* Ti₆InBi in Amm2, neutral antisite titanium on the indium sublattice (Ti_In), 32-atom cell: HISS mean density of states in a window of roughly ±0.4 eV centred on E_F 0.728 states/eV per atom
* MoPt2Cu in P4/mmm, (110) surface, 7.8 Å film: SOGGA calculated VBM–CBM gap 0.0 eV